| Compound | Space group | System | Functional | Remark | Ionisation energy [eV] |
|---|---|---|---|---|---|
| GeCSi4 (1 1 0) | P-1, #2 | film thickness 13.8 Å | HSE06@PBE | doubtful: the step to a band edge, which was taken from another method's bands, may not hold here | 5.0 |